DFT results

- Cu<sub>3</sub>SO<sub>4</sub>F (#215): SevenNet-l3i5 (machine-learned potential) elastic constant C11 80.01 GPa, elastic constant C12 83.00 GPa, elastic constant C44 -53.80 GPa
- Cu6Pb (R-3m): MACE-MPA-0 (machine-learned potential) elastic constant C11 137.1 GPa, elastic constant C12 76.94 GPa, elastic constant C13 45.65 GPa, elastic constant C33 52.70 GPa, elastic constant C44 14.14 GPa
- Ta7Pd6 (R-3m), on the lattice of Ta7Ni6: EAM (force field) elastic constant C11 495.2 GPa, elastic constant C12 342.2 GPa, elastic constant C13 329.5 GPa, elastic constant C33 587.8 GPa, elastic constant C44 -1.57 GPa
- TiHf<sub>3</sub>O<sub>8</sub> (#121): SevenNet-l3i5+D3(BJ) (machine-learned potential) (remark: doubtful: the cell is unstable against strain in DFT) elastic constant C11 344.7 GPa, elastic constant C12 203.7 GPa, elastic constant C13 98.44 GPa, elastic constant C33 292.1 GPa, elastic constant C44 -0.16 GPa
- CdNi<sub>2</sub>Sc<sub>3</sub> (#123): HSE06 (remark: doubtful) elastic constant C11 187.4 GPa, elastic constant C12 44.02 GPa
- WHgO<sub>4</sub> (#88): GGA-PBEsol (remark: doubtful: the cell is unstable against strain in DFT) elastic constant C11 118.3 GPa, elastic constant C12 89.24 GPa, elastic constant C13 80.07 GPa, elastic constant C33 125.0 GPa, elastic constant C44 -3.39 GPa
- SnZn<sub>4</sub>SiO<sub>8</sub> (#156): rigid-ion Morse (force field) elastic constant C11 -1.02 GPa, elastic constant C12 192.7 GPa, elastic constant C13 60.68 GPa, elastic constant C33 269.6 GPa, elastic constant C44 -15.79 GPa
- Ac2Lu4O8IBr (I4/mmm): MACE-MPA-0+D3(BJ) (machine-learned potential) elastic constant C11 186.3 GPa, elastic constant C12 51.41 GPa, elastic constant C13 28.21 GPa, elastic constant C33 124.8 GPa, elastic constant C44 -23.66 GPa